Calculated properties

With LAK on r2SCAN geometries, we obtain for a Ga atom (neighbours O at 1.87, 1.88 and 1.90 Å; nearest metal Ga at 2.86 Å; 1.7 Å from the defect) with the most spin in its sphere at an O vacancy with one H 2.9 Å away (charge 0; as H on metal; the missing O was bonded to 3 Ga; the metals nearest to the vacant site are Ga at 1.7 Å, Ga at 1.8 Å, Ga at 2.2 Å, Ga at 3.4 Å and Ga at 3.4 Å) in non-crystalline Ga-Zn oxide of metal composition Ga:Zn = 5:1 (remark: not checked against measurements; a learned potential made the glass; the isotropic part lacks core polarization; this form is never the stable one in HSE06) an isotropic ⁶⁹Ga hyperfine coupling of 2417 MHz, a principal ⁶⁹Ga hyperfine value (smallest in size) of 2343 MHz, a principal ⁶⁹Ga hyperfine value (middle in size) of 2344 MHz and a principal ⁶⁹Ga hyperfine value (largest in size) of 2565 MHz. Calculations on a Ga atom (neighbours O at 1.85, 1.88 and 1.90 Å; H at 2.07 Å; nearest metal Ga at 2.92 Å; 1.83 Å from the defect) with the most spin in its sphere at an O vacancy holding one H (charge 0; as H on metal; the missing O was bonded to 2 Ga and 1 Zn; nearest metals Ga at 1.8 Å, Ga at 1.9 Å, Zn at 2.1 Å, Zn at 3.5 Å and In at 3.7 Å) in amorphous 1:4:1 indium-gallium-zinc oxide with LAK on r2SCAN geometries (remark: not checked against measurements; a learned potential made the glass; it may ionize in a larger cell; the isotropic part lacks core polarization; this form is never the stable one in HSE06) yield an isotropic ⁶⁹Ga hyperfine coupling of 2910 MHz, a principal ⁶⁹Ga hyperfine value (smallest in size) of 2841 MHz, a principal ⁶⁹Ga hyperfine value (middle in size) of 2845 MHz and a principal ⁶⁹Ga hyperfine value (largest in size) of 3046 MHz. Calculations on a Ga atom (neighbours O at 1.79, 1.87 and 1.96 Å; nearest metal Zn at 2.92 Å; 3.05 Å from the defect) with the most spin in its sphere at an O vacancy holding one H (charge 0; as H on metal; the missing O was bonded to 3 In and 1 Zn; nearest metals Zn at 1.8 Å, In at 2.2 Å, In at 2.4 Å, In at 2.6 Å and Zn at 3.0 Å) in amorphous InGaZnO4 with LAK on r2SCAN geometries (remark: not checked against measurements; a learned potential made the glass; it may ionize in a larger cell; the isotropic part lacks core polarization; this form is never the stable one in HSE06) yield an isotropic ⁶⁹Ga hyperfine coupling of 2742 MHz, a principal ⁶⁹Ga hyperfine value (smallest in size) of 2665 MHz, a principal ⁶⁹Ga hyperfine value (middle in size) of 2666 MHz and a principal ⁶⁹Ga hyperfine value (largest in size) of 2894 MHz.